{"formula": "(110) surface of tungsten with a 2×1 superstructure of oxygen in threefold hollows at half-monolayer coverage", "case": "surface W atom (bonded to H, O and 10 W; 1.2 Å below the adsorbate-free surface's top heavy atom) beside the adsorbed product of the step H2S → SH* + H* (H2S dissociates at a bond to H), coverage 0.88 per nm²", "xc": "r2SCAN+rVV10", "remark": "the product may have lower forms", "bond length W-H [Å]": 1.86, "bond length W-O [Å]": 2.06, "shortest bond length W-W [Å]": 2.65, "longest bond length W-W [Å]": 3.22}